When S_O (site 2 of 2) in Ta2VO6 (space group P4_2/mnm) (1 out of 24) is calculated with r2SCAN (remark: not the ground state), the energy of substitution is 4.69 eV.

When Pd_Cu (next to 3 Cu and 3 Si) in Ca2Cu4SiGe (space group P-3m1) (1 out of 16) is calculated with r2SCAN+SOC, the density of states N(E) averaged over approximately EF ± 0.4 eV is 0.352 states/eV per atom.

When a neutral Cd vacancy (site 2 of 5) in Cd5ZnS6 (space group Pm) (24-atom cell, from the pure elements) is calculated with PET-OMat-S+D3(BJ) (machine-learned potential), the energy of formation is 3.99 eV.

When Ga_Sn (site 1 of 2) in SrCaSn2Te4 (space group P2/m) (1 out of 8) is calculated with HSE06 (remark: doubtful: it includes the strain energy of another functional's geometry), the energy of substitution is 0.80 eV.

When V3Ru (space group Cmcm) is calculated with r2SCAN+SOC, the cell volume per atom is 13.2 Å^3/atom.

We ran r2SCAN on MgLaPt4Al2 (space group R-3m) and found that its density of states N(E) averaged over approximately EF ± 0.2 eV is 0.355 states/eV per atom.

When the MgPd6Ag5 (010) surface (space group Cmmm) (t_film = 6.0 Å) is calculated with MS0 (remark: doubtful), the density of states N(E) averaged over approximately EF ± 0.2 eV is 0.591 states/eV per atom.

When the oP10-chromium tetraboride (001) surface (t_film = 4.2 Å) is calculated with LDA, the density of states N(E) averaged over approximately EF ± 0.2 eV is 0.457 states/eV per atom, the spin polarization around the Fermi energy is -10.21 % and the maximum local spin moment is 1.512 Bohr magnetons.

We ran r2SCAN on the (001) surface of RhGe (space group Pnma) (9.7 Å film) and found that its vacuum work function is 4.59 eV.

When the TaMn2Si (110) surface (space group Fm-3m) (t_film = 8.2 Å) is calculated with r2SCAN (remark: doubtful: it includes the strain energy of another functional's geometry), the specific surface energy is 2.17 J m-2.

When the MoIr3Al2 (110) surface (space group P4/mmm) (t_film = 8.1 Å) is calculated with PBEsol, the density of states N(E) averaged over approximately EF ± 0.2 eV is 0.690 states/eV per atom.

When the Hf2CoSn (010) surface (space group P2_1/m) (t_film = 7.2 Å) is calculated with r2SCAN, the density of states N(E) averaged over approximately EF ± 0.2 eV is 0.650 states/eV per atom.

We ran PBEsol on H_i^{×} in ScGe2TaO8 (space group I-4m2) (simulation box of 24 atoms) (remark: doubtful: differences from other cells or methods may come from unequal k-meshes, smearings or other settings) and found that its maximum local spin moment is 0.280 Bohr magnetons.

We ran r2SCAN on Hg_Ga (site 2 of 2) in CdGa4O7 (space group C2/c) (1 out of 8) and found that its energy of substitution is 6.34 eV.

When Sr4IrRuO8 (space group Cmmm) is calculated with PBEsol (remark: doubtful), the maximum zone-centre phonon frequency ω_max of the modelled cell is 817.0 cm⁻¹.

When Ti substituting for Cr (site 2 of 2) in WMo2CrN4 (space group P3m1) (25% Ti) is calculated with r2SCAN, the a-axis lattice constant is 2.821 Å, the c is 22.40 Å, the mean dopant–neighbour distance over the 6 closest atoms is 2.141 Å and the lattice volume change on a per-atom basis is 0.942 %.

When In_Si in Zr3GeSi (space group C2/m) (1 out of 6) is calculated with r2SCAN, the density of states N(E) averaged over approximately EF ± 0.4 eV is 0.702 states/eV per atom.

We ran HSE06 on CdSn5Se6 (space group C2/m) and found that its computed minimum direct band gap is 0.408 eV.

We ran LDA on dimanganese arsenide (Mn2As) (space group F-43m) (remark: doubtful: it includes the strain energy of another functional's geometry) and found that its E_f is -0.08 eV atom⁻¹.

We ran HISS+SOC on the SrGaP (110) surface (space group Pnma) (t_film = 7.7 Å) (remark: doubtful: it includes the strain energy of another functional's geometry) and found that its specific surface energy is 0.83 J m-2.

We ran TM on Co_Ru in Ru2GeSi (space group Fm-3m) (1 out of 16) (remark: doubtful: it includes the strain energy of another functional's geometry) and found that its energy of substitution is 0.96 eV.

We ran r2SCAN on the Sn2OFBr (110) surface (space group Cmme) (t_film = 7.7 Å) and found that its IP is 5.32 eV.

We ran LDA on the (110) surface of Sc2RuBi (space group P4/mmm) (6.9 Å film) and found that its vacuum work function is 4.11 eV.

We ran r2SCAN on the TiAuAl (11-20) surface (space group P6_3/mmc) (t_film = 4.4 Å) and found that its vacuum work function is 4.71 eV.